DFT (LDA) predicts that VF5 [Cc] (at 2 GPa) has a minimum optical phonon frequency ω$_{min}$ at the Γ point (imaginary modes negative) of 14.23 cm⁻¹.
WC gives tetragonal Cu1 O1 [P4$_2$/mmc, no. 131] ([100] axis strained uniaxially by -0.8%) a minimum optical phonon frequency ω$_{min}$ at the Γ point (imaginary modes negative) of 165.9 cm⁻¹.